Computed values

CdSc2O4 (space group Fd-3m), put: acceptor, on: cation, density: 19, kelvin: 700, level: hse06-edges by py-sc-fermi, on r²SCAN's energies with HSE06's band edges (remark: or more) -> electron chemical potential at 700 K measured from the top of the valence band 1.82 eV
As2O5 (space group P41212) by py-sc-fermi, on r²SCAN's energies with HSE06's band edges -> electron chemical potential at 700 K measured from the top of the valence band 1.78 eV, log₁₀(p/cm⁻³) at 700 K 8.2
Cd3TeS2 (space group Fdd2) by py-sc-fermi, on r²SCAN's energies with HSE06's band edges -> electron chemical potential at 700 K measured from the top of the valence band 0.65 eV, log₁₀(p/cm⁻³) at 700 K 15.2
Nd2Hf2O7 pyrochlore by py-sc-fermi, on r²SCAN's energies with HSE06's band edges -> electron chemical potential at 700 K measured from the top of the valence band 1.40 eV, log₁₀(p/cm⁻³) at 700 K 10.7
La6WO12 (space group R-3) by py-sc-fermi, on r²SCAN's energies with HSE06's band edges -> electron chemical potential at 700 K measured from the top of the valence band 1.44 eV, log₁₀(p/cm⁻³) at 700 K 11.4